{"compound": "hydrogen-terminated silicon (110) with one Si-H bond per top-layer atom", "system": "etch step (*Si)(*SiH)SiH2 + H(g) → (*Si)SiH3 + *SiH• (H• breaking the Si-Si chain bond; once the site has reacted with 1 H2), in-plane cell area of 1.25 nm²", "method": "r2SCAN+rVV10", "remark": "other bonds change too", "zero-point correction to the reaction energy (from the separated reactants to the product) [eV]": 0.10}
{"compound": "β-Si3N4(0001) surface without terminating groups", "system": "etch step COF2(g) → COF (on 1 N and 1 Si) + F (on 1 Si) (COF2 breaking its C-F bond), in-plane cell area of 1.50 nm²", "method": "r2SCAN+rVV10", "remark": "the surface is metastable, as it has a lower form", "zero-point correction to the reaction energy (from the separated reactants to the product) [eV]": 0.10}
{"compound": "4H-SiC(0001) with a monolayer of H (one on each outermost Si atom)", "system": "etch step (*C)2SiF2 + HF(g) → (*C)SiF3 + *CH (HF breaking the Si-C back bond; once the site has reacted with 1 HF), in-plane cell area of 0.98 nm²", "method": "r2SCAN+rVV10", "remark": "on the hexagonally stacked one of this polytype's two terraces; other bonds change too", "zero-point correction to the reaction energy (from the separated reactants to the product) [eV]": 0.15}
{"compound": "H/Si(001)-(2×1)", "system": "reaction BH3(g) + H* → BH2* + H2(g) (exchange with a surface group; the two bonds swap partners) at a surface Ge atom next to Ge, surface supercell of 2.36 nm²", "method": "r2SCAN+rVV10", "zero-point correction to the reaction energy (from the separated reactants to the separated products) [eV]": -0.07}
{"compound": "α-cristobalite SiO2(101) surface with 4.9 single silanol groups/nm²", "system": "reaction O-SiH2(NHtBu)* + H → O-SiH(NHtBu)* + H2 (hydrogen abstraction by a radical; following O-H* + SiH2(NHtBu)2 → O-SiH2(NHtBu)* + tBuNH2; the grafted Si is bonded to one O of the surface), simulation cell of area 1.63 nm²", "method": "r2SCAN+rVV10", "zero-point correction to the reaction energy (from the separated reactants to the separated products) [eV]": 0.01}
{"compound": "hydroxylated monoclinic HfO2(001) surface bearing 7.6 bridging OH/nm²", "system": "etch step HBr(g) → Br (on 1 Hf) + H (on 1 O) (HBr splitting its H-Br bond, starting over Hf and O), cell area 1.06 nm²", "method": "r2SCAN+rVV10", "zero-point correction to the reaction energy (from the separated reactants to the product) [eV]": 0.15}
{"compound": "amorphous InGaZnO4 with 6.9 OH per nm²", "system": "reaction O-H* + O-SiH2Cl* → (O)2SiH2* + HCl (later ligand exchange; following O-H* + SiH2Cl2 → O-SiH2Cl* + HCl; the grafted Si is bonded to one O of the surface), 1.16 nm² cell", "method": "r2SCAN+rVV10", "remark": "may be largely strain; one patch of a glass that a learned potential made", "zero-point correction to the reaction energy (to the separated products) [eV]": -0.11}
{"compound": "bare Ru(0001)", "system": "reaction Ru(dmbd)(CO)3 → C9H9O3Ru* + H* (dissociative adsorption; dmbd = 2,3-dimethylbutadiene), 1.01 nm² cell", "method": "r2SCAN+rVV10", "remark": "a further reaction gives a lower product; other bonds change too", "zero-point correction to the reaction energy (from the separated reactants to the product) [eV]": -0.17}